PET-MAD-S 1.6 (machine-learned potential) run on Cu2Y3Zn4 in C2/m finished: formation energy per atom = -0.39 eV atom⁻¹
HSE run on GeSi7TaTi7 in Pm, neutral V_Si (site 3 of 7), 32-atom supercell, referenced to the pure elements (remark: doubtful: it includes the strain energy of another functional's geometry) finished: E_f = 1.70 eV
TPSS run on Ag12AlGaIn2 in I4/mmm finished: atomic volume = 17.5 Å³ per atom
GGA-PBEsol run on CuNbSn in Pnma finished: atomic volume = 16.8 Å³ per atom
r²SCAN run on Bi2Hg(10-10) surface in P-3m1, film thickness 7.8 Å finished: mean distance to the closest neighbouring atom = 2.952 Å, film thickness (nucleus to nucleus) = 5.924 Å, smallest interatomic separation = 2.931 Å
r²SCAN run on gadolinium tantalate (GdTaO4) in P2/c, (010)-oriented surface, film thickness 10.9 Å finished: total magnetic moment per atom = 1.17 μ_B/atom
r²SCAN+SOC run on Nb5Pd4Au in P4/mmm, (110) surface, 7.9 Å film finished: vacuum work function = 4.24 eV
r²SCAN run on AuCoLa6Rh2 in R3, Ir_Rh (next to 1 Au and 6 La), site fraction 1/8 finished: electronic density of states near the Fermi level (within about 0.4 eV) = 0.812 states/eV per atom
BLYP run on Cl6ReTl2 in Fm-3m (remark: not the ground state) finished: total magnetic moment per atom = 0.33 μ_B/atom
DFT-LDA run on rock-salt thulium arsenide(110) surface in Fm-3m, film thickness 6.1 Å (remark: doubtful) finished: electronic density of states near the Fermi level (within about 0.2 eV) = 8.109 states/eV per atom
MS0 run on Al2AsBi in I-42d, (110) surface, 10.6 Å film finished: E_vac − E_VBM = 5.01 eV
r²SCAN run on Ge7V10 in P-31m finished: cell length a = 7.359 Å, cell parameter along the c axis = 5.013 Å
HSE run on bismuth oxyselenide (Bi2O2Se) in I4/mmm, Si_Se, site fraction 1/5 finished: cell length a = 3.861 Å, cell parameter along the c axis = 12.46 Å, mean distance between the dopant and its 20 nearest neighbours = 3.548 Å, change in average atomic volume = 0.960 %
HSE run on RhAu4 in I4/m, (110) surface, 13.5 Å film finished: vacuum work function = 5.15 eV
vdW-DF3-opt2 run on Hf2S5Se3Ti2 in P3m1, Nb_Hf (site 1 of 2), site fraction 1/8 (remark: doubtful: it includes the strain energy of another functional's geometry) finished: energy of substitution = 1.65 eV
r²SCAN run on GeRh3Y2 in R-3m finished: electronic density of states near the Fermi level (within about 0.4 eV) = 0.505 states/eV per atom
AM05 run on Cd3HgS2Te2(11-20) surface in P3m1, film thickness 8.7 Å finished: E_vac − E_VBM = 5.42 eV
PBEsol+DMFT run on Ti2SbTe2 in R-3m finished: maximum long-time d-shell magnetic moment in the paramagnetic phase = 0.195 Bohr magnetons, maximum equal-time d-shell moment = 1.610 Bohr magnetons, mass enhancement m*/m = 1.231
HSEsol run on Al5As4In2P3 in P1 finished: calculated largest eigenvalue gap in the neighborhood of the Fermi level = 1.831 eV, calculated HOMO-LUMO gap = 1.831 eV
GGA-PBEsol run on Ag2Sn, (100)-oriented film, ~7 Å thick finished: vacuum work function = 4.34 eV
r²SCAN+SOC run on Pd2SnY in P63/mmc, neutral Sn_Y, 32-atom supercell, referenced to the pure elements (remark: doubtful: it includes the strain energy of another functional's geometry) finished: E_f = 2.13 eV
r²SCAN run on PdTa4(010) surface in Fmmm, film thickness 4.5 Å finished: mean distance to the closest neighbouring atom = 2.717 Å, film thickness (nucleus to nucleus) = 2.225 Å, smallest interatomic separation = 2.679 Å
GGA-PBEsol run on delafossite CuLaO2 in R-3m finished: calculated largest eigenvalue gap in the neighborhood of the Fermi level = 2.422 eV, calculated HOMO-LUMO gap = 2.422 eV
r²SCAN run on tungsten monohydride (WH) in P-3m1, Ta_W, site fraction 1/18 finished: electronic density of states near the Fermi level (within about 0.4 eV) = 0.372 states/eV per atom